First-principles data

formula; symmetry; system; theory; surface energy per unit area [J/m2]
Pb7PdTi16O40; Amm2; (001) surface; r²SCAN; 0.46
MgZn3As3; Imm2; (301) surface; r²SCAN; 0.42
Mg2PI; P-3m1; (0001)-oriented surface; r²SCAN; 0.02
ZnInGaO4; P2/m; (001) surface; r²SCAN; 0.48